Compound, System, Theory, Remark, E_a relative to separately adsorbed reactants [eV]
H transfer from N2H4* to hfac* to form Hhfac* and NH2NH* on the Ir(100) surface, "Hhfac: hexafluoroacetylacetone (enol), hfac: hexafluoroacetylacetonate", rev-vdW-DF2, this method missed its lab check, 0.35